DFT results

When an orthorhombic (Pca2_1) Hf₀.₅Zr₀.₅O₂(001) ferroelectric capacitor with Ti-terminated TiN(111) electrodes at zero bias (8 cation planes thick, ordered alloy, at +2% biaxial strain, rock-salt TiN strained to fit the film, abrupt single-domain model, polarization counted from cubic fluorite) is calculated with r²SCAN+rVV10 (remark: not checked against measurements), the minor principal strain imposed on the electrode to fit the film (positive in tension) is 3.2 % and the upper principal value of the electrode's lattice-mismatch strain when fitted to the film (positive if stretched) is 3.5 %.
We ran rev-vdW-DF2//r²SCAN+rVV10 on the etch step (*O)3Si(OH) + HF(g) → (*O)3SiF + H2O(g) (HF replacing OH, with a neighbouring group of the surface as the proton's relay) on α-cristobalite SiO2(101) with 4.9 single silanols per nm² (1.63 nm² cell) (remark: not checked against measurements) and found that its adsorption energy before reaction (negative if bound) is -0.65 eV, its reaction energy at infinite separation of both reactants and products is -0.21 eV, its most favorable ΔE_r among the sites examined, with reactants and products both at infinite separation is -0.30 eV, its energy change from the separated reactants to the products as adsorbed, desorption not included is -0.42 eV and its energy change on desorption of the gaseous product is 0.21 eV.
We ran optB88-vdW//rev-vdW-DF2 on Cl abstraction from adsorbed SiClOC(CH₃)(CHC(CH₃)(O)), giving SiOC(CH₃)(CHC(CH₃)(O))* + Cl*, on Co/Si-terminated CoSi(100) (remark: not checked against measurements) and found that its reaction energy at infinite separation of the adsorbed species is 0.29 eV.
When F_i in a-In-Ga-Zn-O (In:Ga:Zn = 4:2:3) (fluoride site at q = -1, bond lengths F–Zn 2.03 Å, F–In 2.16 and 2.30 Å, Fermi level at the CBM, relative to ½F₂) is calculated with HSE06 (relaxed in HSE06) (remark: a learned potential made the glass; not checked against measurements; one site in one model), the E^f (q = -1) is -3.75 eV.
When the reaction O(surface) + 2 HCl(g) → 2 Cl(surface) + H2O(g) on initially clean bixbyite In₂O₃(111) with 5.1 O atoms per nm² each replaced by 2 Cl (surface unit cell of 1.78 nm²) is calculated with (RPA+rSE)@PBEsol//r²SCAN+rVV10 (remark: not checked against measurements; a rebuilt layer, which a real surface needn't reach), the avg. reaction energy, zero to current coverage is -1.66 eV.
When thermal ALD of Ru on Ru(0001) from Ru(tmm)(CO)3, then CH3CH(CH3)OH (doses: 10 Pa for 2 s then 100 Pa for 10 s, with 5 s purges, tmm: trimethylenemethane) is calculated with a mean-field microkinetic model on rev-vdW-DF2 (worse than guessing on published processes) (remark: this model missed its lab check; the model has no sink for the precursor's carbon, so any that stays limits growth; no growth of Ru, with solid C favoured; that may be false, as this functional puts deposition too far uphill), the net Ru gain per ALD cycle at a substrate temperature of 100 °C is 0.00 atoms/nm² and the net Ru gain per ALD cycle at a substrate temperature of 200 °C is 0.00 atoms/nm².
When an O vacancy near an interface of the HfO₂/SiO₂/Si(110) stack (1.0 Å into the amorphous SiO2 from interface 2, the first interface of SiO2 with HfO2, at a site bonded to 2 Hf + 1 Si) is calculated with TASK (remark: one site in one model; includes a wider rearrangement of the stack; the same calculation in HSE06 missed its lab check), the disproportionation energy U_eff for 2 D^q → D^(q+1) + D^(q−1), q = +1 is -0.97 eV.
We ran r²SCAN+rVV10 on the removal of one surface atom as H2O(g) on H/a-InGaZnO₄ (3.4 atoms nm⁻² adsorbed on the clean surface) (surface unit cell of 1.16 nm²) (remark: not checked against measurements; a rebuilt layer, which a real surface needn't reach; an upper bound; one patch of a glass that a learned potential made) and found that its minimum removal energy over the sites sampled, any ligands coming from the surface is 2.11 eV.
When substitutional Mn (Ta site) at the 1/2⟨111⟩ dislocation of screw character in tantalum (Im3̄m) (b = 1/2⟨111⟩, line direction ⟨111⟩, defect spacing of 8.5 Å along the line) is calculated with RPBE on PBEsol geometries (remark: the same calculation in r2SCAN missed its lab check), the dislocation binding energy E_b (E_b > 0 means attraction) is 0.04 eV.
We ran r²SCAN on F on C's site in C (Fd-3m) and found that its Bader charge on F for defect charge state q = 0 is -0.66 e and its Bader charge on F for defect charge state q = -1 is -0.66 e.
When the aqueous hydrolysis of the silicon model compound Si(SiH₃)(OH)₂-SiH₃ at the Si-Si bond (3 additional explicit water molecules, pure water, direct pathway without an adduct) is calculated with PBE0-D3(BJ)/SMD//B3LYP-D4 (remark: this method missed its lab check), the Δ‡G at 25 °C (greatest increase from the reactants or any preceding local minimum) is 82.9 kJ/mol and the lg(k/s⁻¹) per bond from Eyring theory in pure H2O at 25 °C is -1.7.
When the reaction MoO2Br2 → MoO2Br2* (between the inhibitors) at a full inhibitor layer of aniline (bound by aniline → C6H6N* + ½ H2; 4.5 per nm²) on bare TiN(100) slab (1.78 nm² surface unit cell) is calculated with r²SCAN+rVV10 (remark: not checked against measurements), the reaction energy from the separated reactants to the adsorbed products is -2.66 eV.
When HCl/Si(111):OH, with each top-layer Si bonded to a single OH (0.87 intact molecules per nm²) is calculated with r²SCAN+rVV10 (remark: partly dissociated, with a bond stretched by over 18%; an idealized termination), the surface deformation energy is 0.38 eV, the distortion energy of the adsorbate, E_dist,ads is 0.68 eV, the interaction energy of the deformed adsorbate and surface is -1.62 eV, the ΔE_c,nl on adsorption (nonlocal dispersion term) is -0.13 eV, the zero-point vibrational energy difference upon adsorption is 0.03 eV and the maximum adsorbate vibrational wavenumber (harmonic approximation) is 1214 cm-1.
We ran optB88-vdW//rev-vdW-DF2 on the reaction Ir(MeCp)(cod)* → Ir(cyclo[CCH2CH2CHCHCH2CH2CH])(MeCp)* + H* on Ir(211) (cod: 1,5-cyclooctadiene) (remark: the same calculation in rev-vdW-DF2 missed its lab check) and found that its intrinsic activation energy of the surface step, from the adsorbed reactant is 0.44 eV and its E_TS relative to the gas-phase reactant is -3.81 eV.
We ran RPBE ΔSCF on r²SCAN+rVV10 geometries on a Cl atom (in Cl3Nb; bonded to Nb, and to Ru of the surface) of reacted NbCl5 (split into Cl3Nb (on Al and Ru) and 2 × Cl (on Al and Ru)) on clean (110) surface of RuAl (coverage 1.00 × 10¹⁴ cm⁻²) (remark: not checked against measurements; other products may be lower) and found that its shift in chlorine 2p3/2 binding energy, referred to the vacuum level by adding the adsorbate-free surface's work function, from the average for nonequivalent Nb-bonded Cl atoms in NbCl₅ vapor is -2.35 eV.
When a freestanding (100)-oriented cubic Fm-3m HfO₂ thin film with a thickness of 6 cation layers (clean surface, symmetry-constrained) is calculated with HSE06 on r²SCAN+rVV10 geometries (remark: not checked against measurements), the parent-crystal ΔE vs. bulk monoclinic (P21/c) is 237.2 meV per cation.